{"compound": "Ga3AlN3P", "space_group": "Cm", "system": "(010) surface, 8.3 Å film", "method": "PET-MAD-S 1.6 (machine-learned potential)", "γ_surf [J/m²]": 0.92}
{"compound": "ordered Zn₀.₂₅Hg₀.₇₅S", "space_group": "P4̄3m, #215", "method": "DFT-PBEsol", "volume [Å³/atom]": 23.8}
{"compound": "AuVZn₂(110) surface", "space_group": "P4/mmm, #123", "system": "film 3.9 angstroms in thickness", "method": "DFT-PBE", "N(E) within ~0.2 eV of EF [states/eV per atom]": 0.675}
{"compound": "Pt3Te2Se4", "system": "sheet", "method": "DFT-PBEsol", "ionization energy [eV]": 5.32}
{"compound": "chromium sulfide bromide (CrSBr)", "space_group": "Pmmn, #59", "system": "atomically thin sheet, 2 ML", "method": "rev-vdW-DF2", "electron affinity (EA) [eV]": 5.54}
{"compound": "TaNbO5", "space_group": "Pm", "system": "Cl substituting for O (next to 2 Ta), 1 in 20", "method": "SevenNet-l3i5 (machine-learned potential)", "energy of substitution [eV]": 2.97}
{"compound": "wolframite-type manganese molybdate", "system": "In atom occupying a Mn lattice site (In_Mn), 1 of 4 replaced", "method": "DFT-PBE", "remark": "not the ground state; doubtful: it includes the strain energy of another functional's geometry", "energy of substitution [eV]": 0.77}
{"compound": "ScSn₃", "space_group": "P6₃/mmc, #194", "system": "Lu atom occupying a Sc lattice site (Lu_Sc), 25% Lu doping", "method": "DFT-PBEsol", "N(E) within ~0.4 eV of EF [states/eV per atom]": 0.544}
{"compound": "CGe₅Si₅Sn", "space_group": "Pm, #6", "system": "Sb atom occupying a Si lattice site (Sb_Si) (site 1 of 5), 1 of 10 replaced", "method": "DFT-r2SCAN", "energy of substitution [eV]": -0.32}
{"compound": "lithium indium oxide (LiInO₂)", "space_group": "R3̄m, #166", "method": "PET-OMat-S (machine-learned potential)", "volume [Å³/atom]": 11.2}
{"compound": "LiNO₂", "space_group": "Imm2, #44", "method": "SevenNet-l3i5 (machine-learned potential)", "E_f [eV atom⁻¹]": -0.90, "measured": "LiNO2 (phase not stated): formation enthalpy -372.4 kJ/mol (298 K)"}
{"compound": "P₄PdZn", "space_group": "Pc, #7", "system": "Cu atom occupying a Pd lattice site (Cu_Pd), 1 of 4 replaced", "method": "DFT (LDA)", "theoretical largest gap near EF [eV]": 0.502, "theoretical electronic gap between occupied and empty levels [eV]": 0.000}
{"compound": "alumina (Al₂O₃)", "space_group": "R3̄, #148", "system": "(112̄0) facet, film 9.6 angstroms in thickness", "method": "DFT-PBEsol", "γ_surf [J/m²]": 1.88, "measured": "Al2O3 (phase not stated): mean surface energy 0.905 J/m² (face)"}
{"compound": "ordered Sn₀.₅Ge₀.₅Te(010) surface", "space_group": "Cm, #8", "system": "film 8.6 angstroms in thickness", "method": "DFT-HSE06", "electron affinity (EA) [eV]": 3.83}
{"compound": "AgAl₃", "space_group": "P2/c, #13", "method": "PET-OMAD-S (machine-learned potential)", "E_f [eV atom⁻¹]": -0.01}
{"compound": "Ag₃CsS₂(100) surface", "space_group": "C2/m, #12", "system": "film 14.6 angstroms in thickness", "method": "DFT-PBEsol", "electron affinity (EA) [eV]": 3.56}